| crystal | symmetry | functional | result |
|---|---|---|---|
| AgHgCdInS4 | I-4 | HSE06 | frequency of the highest optical mode at Γ calculated with the HSE06 hybrid functional, neglecting LO–TO splitting 313 cm^-1; IR intensity of the strongest mode (HSE06) 1011 km/mol per formula unit; fraction of the total IR intensity in the strongest line (HSE06) 42 %; wavenumber of the most intense infrared band calculated with HSE06 209 cm^-1 |
| CdTe3 | C2/c | r²SCAN+rVV10 | formation energy ΔEcp relative to the most competing phases 70 meV/atom |
| Ba3ZrS5 | P4/mmm | DD-RSH-CAM with spin-orbit coupling | calculated E_gap 1.77 eV |
| BaSr2TiO5 | P4/ncc | r2SCAN | B0 78 GPa |